DFT results

| crystal | symmetry | case | theory | result |
|---|---|---|---|---|
| MgYAu2 | P6_3/mmc | (10-10) facet, 4.0-Å-thick slab | PET-MAD-S 1.6 (machine-learned potential) | surface energy σ 1.44 J m⁻² |
| ZrTi3C2 | P-3m1 | - | r2SCAN meta-GGA | average DOS within approximately ±0.4 eV of the Fermi level 0.778 states/eV per atom |
| MnRu3Ir2 | P2/m | - | DFT (PBEsol) | E_f 0.00 eV atom⁻¹ |
| L12 TiAl3 | - | point defect Cr_Ti, on 1 of 8 sublattice sites | PBEsol+DMFT | largest paramagnetic-state d-shell local moment at long times 3.019 Bohr magnetons; largest unscreened (instantaneous) d-shell local moment 3.339 Bohr magnetons |
| Ti2Co2Cu | P4/mbm | (100) facet, 10.0-Å-thick slab | r²SCAN+rVV10 | average DOS within approximately ±0.2 eV of the Fermi level 0.873 states/eV per atom |
| CV2 | P-3m1 | point defect Re_V, on 1 of 18 sublattice sites | r²SCAN+SOC | substitution energy 0.57 eV |
| V2MoSi | Ama2 | (110) facet, 3.8-Å-thick slab | HSE06 hybrid DFT | average DOS within approximately ±0.2 eV of the Fermi level 0.670 states/eV per atom |
| Sr3Bi2 | R-3c | point defect H_i[0], 30-atom simulation cell | DSH | computed HOMO-LUMO gap 0.717 eV; net spin magnetic moment per cell 1 Bohr magnetons; maximum local spin moment 0.327 Bohr magnetons |
| IrAg2CuAl4 | P3m1 | (11-20) facet, 4.2-Å-thick slab | r²SCAN+SOC | average DOS within approximately ±0.2 eV of the Fermi level 0.488 states/eV per atom |
| SrMg4AgZn2 | R-3m | - | HSE06 hybrid DFT | second-order elastic constant C33 44.08 GPa; second-order elastic constant C44 17.84 GPa; VRH Poisson's ratio 0.257 |
| Fe2Se3 | R-3c | - | DFT-LDA | average DOS within approximately ±0.4 eV of the Fermi level 0.884 states/eV per atom |
| Ir3Co | Pmmm | - | r2SCAN meta-GGA | a 2.691 Å; unit cell dimension b 3.748 Å; c 5.347 Å |